crystal  system  functional  remark  IR intensity per cell with the field normal to the surface [km/mol]
α-cristobalite SiO2(101) with 4.9 single silanols per nm²  band of the rock of CH3 bonded to Si (mixed with the antisymmetric Si-C stretch of CH3 bonded to Si; the 3rd highest in wavenumber of 3 such; 2 modes per cell) at the reacting site before the step O-SiMe3* + ZrCl4 → O-ZrCl3* + SiMe3Cl (earlier: SiMe3(NMe2) binds at O-H and loses NMe2 as HNMe2), 1.6 nm² cell  r²SCAN+rVV10  not checked against measurements; less sure, as it couples to atoms that were held  0.1
otherwise H-terminated Si(110)  band of the bend of OH bonded to Si (mixed with the Si-O stretch of OH bonded to Si; motion of the slab's own bonds; one mode per cell) at the reacting site after the step H2O(g) → OH* + H* (at two bonded surface atoms (bare Si and bare Si)), slab model with a cell area of 1.3 nm²  DFT-PBEsol  not checked against measurements; the product may have lower forms  5.0
hydroxyl-terminated monoclinic HfO2(-111) with 2.3 terminal and 2.3 bridged OH per nm²  band of the symmetric C-H stretch of CH3 bonded to C (one mode per cell) at the reacting site after the step O-H* + ZnEt2 → O-ZnEt* + C2H6, slab model with a cell area of 1.3 nm²  DFT-PBEsol  not checked against measurements; the product may have lower forms  0.8
β-Si3N4(0001) with 6.0 NH2 and 6.0 NH per nm²  band of the scissor of NH2 bonded to Hf and Si (3 modes per cell) at the reacting site before the step N-HfCl3* + N2H4 → N-HfCl2(NHNH2)* + HCl (earlier: HfCl4 binds at N-H and loses Cl as HCl), 1.5 nm² cell  rev-vdW-DF2  not checked against measurements  27
pristine Mo(110)  band of the umbrella of CH3 bonded to three Mo (mixed with the antisymmetric deformation of CH3 bonded to three Mo; one mode per cell) at the reacting site after the step OMe* → O* + CH3* (earlier: OMe is adsorbed alone), slab model with a cell area of 1.1 nm²  rev-vdW-DF2  not checked against measurements; the product may have lower forms  11
OH-terminated amorphous InGaZnO4 (6.9 OH nm⁻²)  band of the symmetric In-O stretch of OH bonded to In and Zr (mixed with the Zr-O stretch of OH bonded to In and Zr; antisymmetric Zn-O stretch of O bonded to two Zn and Zr; one mode per cell) at the reacting site after the step O-ZrCl3* + H2O → O-ZrCl2(OH)* + HCl (earlier: ZrCl4 binds at O-H and loses Cl as HCl), slab model with a cell area of 1.2 nm²  r²SCAN+rVV10  not checked against measurements; one small patch, and a learned potential made the glass; other bonds also changed, which the equation doesn't show; the product may have lower forms; less sure, as it couples to atoms that were held  12
hydroxylated monoclinic ZrO2(001), with 7.5 bridging OH per nm²  band of the umbrella of CH3 bonded to Si (3 modes per cell) at the reacting site after the step O-H* + SiMe3(NMe2) → O-SiMe3* + HNMe2, 1.1 nm² cell  r²SCAN+rVV10  not checked against measurements; the product may have lower forms  18
In0.5Ga0.5P(001)-2x2 covered with H  band of the rock of PH2 bonded to P (one mode per cell) at the reacting site after the step PH3(g) + H* → PH2* + H2(g) (at a surface P atom; with one H on each dimer), slab model with a cell area of 1.3 nm²  r²SCAN+rVV10  not checked against measurements; the product may have lower forms  0.0
pristine Ru(0001)  band of the antisymmetric deformation of CH3 bonded to C (mixed with the bend of CH bonded to two C and Ru; the highest in wavenumber of 3 such; 7 modes per cell) at the reacting site after the step Cu(acac)2 → Cu(acac)* + acac*, slab model with a cell area of 1.0 nm²  r²SCAN+rVV10  not checked against measurements; the product may have lower forms  27
pristine Ir(111)  band of the symmetric C-H stretch of CH3 bonded to C (one mode per cell) at the reacting site before the step Et* + H* → C2H6 (earlier: C2H6 dissociates at a bond to H), slab model with a cell area of 1.0 nm²  r²SCAN+rVV10  not checked against measurements  0.2
pristine Rh(111)  band of the antisymmetric N-C stretch of CH3 bonded to N (mixed with the rock of CH3 bonded to N; the lower in wavenumber of 2 such; one mode per cell) at the reacting site after the step SiMe3(NMe2) → SiMe3* + NMe2*, slab model with a cell area of 1.0 nm²  r²SCAN+rVV10  not checked against measurements; the product may have lower forms  0.0